Computed values

| Crystal | Space group | System | Method | Remark | Result |
|---|---|---|---|---|---|
| LuCaRbF6 | P-6, hexagonal | - | PET-MAD-S 1.6 (machine-learned potential) | - | E_form -4.04 eV/atom |
| W13Cu3 | Amm2, orthorhombic | - | PBEsol | - | mean atomic volume 15.1 A^3/atom |
| ordered GaP0.2Sb0.8 | I-4, tetragonal | at 3 GPa | PET-OMAD-S (machine-learned potential) | - | G_VRH 30.60 GPa; Young's modulus (Voigt–Reuss–Hill average) 79.74 GPa; C11 100.6 GPa; C12 46.67 GPa; C13 54.41 GPa; C33 94.28 GPa |
| Ba3Ni | Cmmm | - | HSE06 | - | near-Fermi-level density of states (DOS, window half-width ≈ 0.2 eV) 0.732 states/eV per atom; average v_F 3.230 10⁵ m/s |
| SnPbO3 | R-3, rhombohedral | - | PBEsol | - | C44 17.86 GPa; Voigt-Reuss-Hill Poisson ratio ν_VRH 0.253; polycrystalline longitudinal sound velocity 3.075 km s⁻¹; isotropic aggregate V_S 1.770 km s⁻¹; Debye characteristic temperature from elastic data 229.9 K |
| Al4CuIr2 | R-3m, rhombohedral | - | rMS-RPBEl | - | near-Fermi-level density of states (DOS, window half-width ≈ 0.2 eV) 0.255 states/eV per atom |
| Sc4AsTeSe3 | P-1, triclinic | P-1 order with 39% unlike pairs | PET-OMAD-S (machine-learned potential) | - | E_form -1.51 eV/atom |
| ordered GaTe0.375Se0.625 | P3m1, trigonal | - | r2SCAN+D3(BJ) | - | mean atomic volume 26.6 A^3/atom |
| HfMnRhRu | P-42m | - | PET-OMat-S (machine-learned potential) | without LO-TO splitting | ω_max(Γ) 231 cm-1 |
| Re4V3Si | Pmmm, orthorhombic | - | MACE-MPA-0 (machine-learned potential) | - | E_form -0.32 eV/atom |
| Zn2Ni9Fe | P4/mmm, tetragonal | - | r²SCAN | - | D_calc 9.009 g cm⁻³; average nearest-neighbor distance 2.481 Å; lattice parameter along the a axis 3.534 Å; unit-cell parameter c 10.55 Å; average Zn-site bond length (12 nearest neighbors) 2.504 Å |
| Ba2Ge2AsP3 | C2, monoclinic | -0.8% uniaxial strain along [001] | r²SCAN | - | mean atomic volume 26.5 A^3/atom |